{"formula": "tetragonal InTe", "sg": "I4/mcm", "case": "Lu substituting for In (10-fold site), 1 in 16", "xc": "DFT-r2SCAN", "remark": "doubtful: the cell's symmetry or starting geometry may have kept it from a lower structure", "energy of substitution [eV]": -0.86}
{"formula": "Nb3Te", "sg": "Pm-3n", "case": "I substituting for Te, 1 in 8", "xc": "DFT-r2SCAN", "DOS near EF (about ±0.4 eV) [states/eV per atom]": 0.517}
{"formula": "rhombohedral Cu2NiIrSc4", "sg": "R-3m, no. 166", "case": "neutral Cu vacancy defect (v_Cu), 32-site supercell, all Δμ = 0 relative to the elemental phases", "xc": "DFT-PBEsol", "defect formation enthalpy ΔHf [eV]": 0.82}
{"formula": "hexagonal Ru12Sc2P7", "sg": "P-6, no. 174", "case": "neutral Sc vacancy defect (v_Sc) (15-fold site), 42-atom host supercell", "xc": "DFT-r2SCAN", "DOS near EF (about ±0.4 eV) [states/eV per atom]": 0.564}
{"formula": "cubic Cu3AsS4", "sg": "P-43m, no. 215", "xc": "PBEsol+D3(BJ)", "DOS near EF (about ±0.4 eV) [states/eV per atom]": 0.382}
{"formula": "HfPdGa2", "sg": "Pnma", "xc": "DFT-PBEsol", "computed band gap Eg [eV]": 0.00}
{"formula": "monoclinic SnCdCu2SSe3", "sg": "Cm, no. 8", "xc": "N12-SX", "computed band gap Eg [eV]": 0.76}
{"formula": "trigonal Sn6Ge5Si", "sg": "P3m1, no. 156", "case": "Al-on-Ge substitution (Al_Ge) (site 2 of 5), 1 of 15 replaced", "xc": "PET-OMat-S (machine-learned potential)", "energy of substitution [eV]": -0.02}
{"formula": "B2 InPd", "case": "Sb-on-In substitution (Sb_In), 1 of 16 replaced", "xc": "SG4", "DOS near EF (about ±0.4 eV) [states/eV per atom]": 0.330}
{"formula": "rhombohedral Ga2CoFe4 (0001) surface", "sg": "R-3m, no. 166", "case": "5.8 Å slab", "xc": "PBEsol+DMFT", "largest long-lived d-shell local moment in the paramagnetic state [μB]": 2.431, "largest equal-time local magnetic moment of any d shell [μB]": 2.647}
{"formula": "rhombohedral Al2S3", "sg": "R-3, no. 148", "case": "neutral S vacancy defect (v_S), 70-atom host supercell", "xc": "HISS", "computed widest gap in the density of states around EF [eV]": 2.427, "computed HOMO-LUMO energy gap ΔEHL [eV]": 2.427, "experimental value": "undoped Al2S3 (P61): band gap 4.1 eV"}
{"formula": "AuAl7", "sg": "Fm-3m", "case": "neutral Al vacancy (next to 10 Al and 2 Au), 64-atom cell, Au-rich", "xc": "DFT-PBEsol", "remark": "doubtful", "defect formation enthalpy ΔHf [eV]": 0.52}
{"formula": "rhombohedral Zn3BeSe4 (11-20) surface", "sg": "R3m, no. 160", "case": "9.7 Å slab", "xc": "r2SCAN+rVV10", "EA [eV]": 3.37}
{"formula": "rhombohedral Y8CGe3Te4", "sg": "R-3m, no. 166", "case": "neutral Te vacancy defect (v_Te) (site 2 of 2), 32-site supercell, all Δμ = 0 relative to the elemental phases", "xc": "DFT (LDA)", "remark": "doubtful: it includes the strain energy of another functional's geometry", "defect formation enthalpy ΔHf [eV]": 4.06}
{"formula": "MgCuIn4", "sg": "I4/mcm", "case": "Ag substituting for Cu, 1 in 4", "xc": "DFT-HSE06", "remark": "doubtful: it includes the strain energy of another functional's geometry", "energy of substitution [eV]": -0.12}
{"formula": "LiTiFePt", "sg": "F-43m", "case": "(110) surface, 6.2 Å film", "xc": "DFT (LDA)", "vacuum work function [eV]": 4.15}
{"formula": "orthorhombic Ni2Ti2GeSi (010) surface", "sg": "Pmc2_1, no. 26", "case": "14.0 Å slab", "xc": "HISS", "vacuum work function [eV]": 3.90}
{"formula": "monoclinic W2Ta2ZrHf3Si4", "sg": "Pm, no. 6", "xc": "TM", "DOS near EF (about ±0.4 eV) [states/eV per atom]": 0.274}
{"formula": "rhombohedral Ag2NaSbBr6", "sg": "R3, no. 146", "xc": "PBEsol+D3(BJ)", "computed widest gap in the density of states around EF [eV]": 2.221, "computed HOMO-LUMO energy gap ΔEHL [eV]": 2.221}
{"formula": "monoclinic Nb2YO6 (010) surface", "sg": "C2/m, no. 12", "case": "5.7 Å slab", "xc": "HISS", "remark": "doubtful: it includes the strain energy of another functional's geometry", "surface energy σ [J/m2]": 1.04}
{"formula": "Ta3Al2", "sg": "P4/mbm", "case": "(100) surface, 13.8 Å film", "xc": "DFT-PBEsol", "vacuum work function [eV]": 4.40}
{"formula": "RbMgAgTe2", "sg": "I-4m2", "case": "(100) surface, 6.7 Å film", "xc": "r2SCAN+SOC", "remark": "doubtful: it includes the strain energy of another functional's geometry", "surface energy σ [J/m2]": 0.46}
{"formula": "monoclinic Sn2Pb2SeTe3", "sg": "C2/m, no. 12", "xc": "PET-MAD-S 1.6 (machine-learned potential)", "ΔHf [eV per atom]": -0.43}
{"formula": "rhombohedral MoY3O6", "sg": "R-3, no. 148", "case": "vanadium-on-Mo substitution (site 2 of 2), 1 of 4 replaced", "xc": "DFT-r2SCAN", "computed widest gap in the density of states around EF [eV]": 1.048, "computed HOMO-LUMO energy gap ΔEHL [eV]": 0.551}